{"formula": "Sr2GaBiO6", "sg": "C2/m", "xc": "r2SCAN meta-GGA", "heat of formation [eV per atom]": -2.19}
{"formula": "TlHSe", "sg": "I4mm", "xc": "vdW-DF2", "mean atomic volume [Å³/atom]": 29.6}
{"formula": "RhAg5", "sg": "P4/mmm", "xc": "r2SCAN meta-GGA", "mean atomic volume [Å³/atom]": 16.6}
{"formula": "CaAcGaO₄", "sg": "No. 107", "case": "in the SrAcGaO₄ lattice", "xc": "r2SCAN meta-GGA", "mean NN distance [angstrom]": 2.118, "average Ca-site bond length (9 nearest neighbors) [angstrom]": 2.666}
{"formula": "Mg₂Er", "sg": "No. 141", "xc": "GGA-PBEsol", "unit cell dimension a [angstrom]": 6.045, "lattice constant c [angstrom]": 8.547, "calculated density [g/cm^3]": 4.591, "mean NN distance [angstrom]": 3.196, "mean Er–neighbor distance (16 nearest neighbors) [angstrom]": 3.583}
{"formula": "Hf₃P₄", "sg": "No. 166", "xc": "PBEsol+SOC", "remark": "doubtful: it includes the strain energy of another functional's geometry", "heat of formation [eV per atom]": -0.95}
{"formula": "CuCd2Zn3O6", "sg": "R3", "xc": "DFT-LDA", "magnetic moment [μB per atom]": 0.09}
{"formula": "Tl3H2Br", "sg": "Immm", "case": "at 1.5 GPa", "xc": "CHGNet 0.3.0 (machine-learned potential)", "remark": "without LO-TO splitting", "highest optical phonon frequency at Γ [cm-1]": 822}
{"formula": "SnGe₅P₆", "sg": "No. 8", "case": "at a pressure of 6 GPa", "xc": "LDA+SOC", "N(E) within ~0.4 eV of E_F [states/eV per atom]": 0.125}
{"formula": "Ni₅Al₃", "sg": "No. 65", "case": "+2% biaxial strain in (100), no Poisson relaxation", "xc": "HSE06 hybrid DFT", "N(E) within ~0.2 eV of E_F [states/eV per atom]": 0.341, "energy difference ΔE with respect to the unstrained lattice [meV atom⁻¹]": 10.62, "mean in-plane stress (negative in compression) [GPa]": 7.175}
{"formula": "InAlB₂N₄", "sg": "No. 25", "xc": "PBEsol+D3", "remark": "doubtful: it includes the strain energy of another functional's geometry", "heat of formation [eV per atom]": -0.60}
{"formula": "Ba2AuAs", "sg": "R-3m", "case": "on the lattice of Ba2AuP", "xc": "HSE06 hybrid DFT", "computed direct gap E_g,dir [eV]": 0.994}
{"formula": "K6Cu2IBr3", "sg": "C2", "xc": "r2SCAN+D4", "heat of formation [eV per atom]": -1.11}
{"formula": "BaZnBO₃F", "sg": "No. 174", "case": "+3% biaxial strain in (112̄0), no Poisson relaxation", "xc": "r2SCAN meta-GGA", "min. optical phonon freq. at Γ (imag. as negative) [cm-1]": 94.17, "mean electronic dielectric constant ε_∞": 2.845, "polarization-averaged long-wavelength refractive index": 1.687}
{"formula": "AlZr₄InC₂", "sg": "No. 187", "xc": "r2SCAN meta-GGA", "resistivity ρ at 300 K [micro-ohm cm]": 19.2}
{"formula": "ScAl₄P₅", "sg": "No. 82", "case": "in the ScAl₄As₅ lattice", "xc": "r2SCAN meta-GGA", "min. optical phonon freq. at Γ (imag. as negative) [cm-1]": 147.0}
{"formula": "Hg6S3Se2Te", "sg": "P-4m2", "xc": "GGA-PBEsol", "C44 [GPa]": 15.92, "Poisson's ratio ν_H in the Hill approximation": 0.387, "longitudinal sound velocity v_l (polycrystalline) [km s⁻¹]": 3.002, "polycrystalline transverse sound velocity [km s⁻¹]": 1.288, "Debye characteristic temperature from elastic data [K]": 142.8}
{"formula": "InAl3P2Sb2", "sg": "R3m", "case": "+1.5% biaxial strain in the (0001) plane, other dimensions held", "xc": "r2SCAN0", "computed direct gap E_g,dir [eV]": 1.968}
{"formula": "YCd₂SbO₆", "sg": "No. 146", "case": "applied [0001]–[112̄0] shear of +0.75%", "xc": "GGA-PBEsol", "remark": "without LO-TO splitting", "highest optical phonon frequency at Γ [cm-1]": 688}
{"formula": "NbWTi₂Si₄", "sg": "No. 25", "xc": "r2SCAN meta-GGA", "unit cell dimension a [angstrom]": 3.009, "b-axis lattice constant [angstrom]": 8.053, "lattice constant c [angstrom]": 4.992, "calculated density [g/cm^3]": 6.656, "mean NN distance [angstrom]": 2.613}
{"formula": "NbMoAl₁₀", "sg": "No. 149", "xc": "r2SCAN-L", "N(E) within ~0.4 eV of E_F [states/eV per atom]": 0.418}
{"formula": "Na2MnSnS4", "sg": "I-4", "case": "+3% biaxial strain in the (001) plane", "xc": "SCAN+rVV10", "largest local spin magnetic moment μ_spin [μB]": 4.379}
{"formula": "Co₂Zn₂Ge", "sg": "No. 164", "xc": "r2SCAN meta-GGA", "N(E) within ~0.2 eV of E_F [states/eV per atom]": 0.571}
{"formula": "Ta4WMo", "sg": "P4/mmm", "xc": "r2SCAN meta-GGA", "ρλ product along [001] [10⁻¹⁶ Ω m²]": 11.89}